Formula; Symmetry; Method; Remark; Result
Co3Ge; Pm-3m; PET-OMat-S (machine-learned potential); without LO-TO splitting; highest optical phonon frequency at Γ 262 cm⁻¹
TaAgZn₂; P4mm, no. 99; DFT-PBEsol; -; cell volume per atom 15.3 Å3/atom
Ba₄GeS₅; I4, no. 79; DFT-PBEsol; without LO-TO splitting; highest optical phonon frequency at Γ 284 cm⁻¹
ordered YZn₂Al₁.₅Ga₀.₅; C222, no. 21; MACE-MPA-0 (machine-learned potential); -; "S-wave velocity of the polycrystalline material 3.075 km s⁻¹; Debye temperature from elastic constants 384.2 K"